Simulation summary

| crystal | space group | functional | cohesive energy by diffusion Monte Carlo [eV per atom] |
|---|---|---|---|
| zhangpeishanite (barium fluorochloride) | - | diffusion Monte Carlo on cohesion (with LDA's fixed nodes) | 5.01 |
| Ba2PBr | R-3m | diffusion Monte Carlo on cohesion (with LDA's fixed nodes) | 3.99 |